Computed values

Formula	Space group	Method	Remark	Result
LaSc2In2N5	#160	revPBE	doubtful: it includes the strain energy of another functional's geometry	formation energy -0.86 eV per atom
MoTe4Br	P-1	r2SCAN+D3(BJ)	-	volume 30.4 Å³ per atom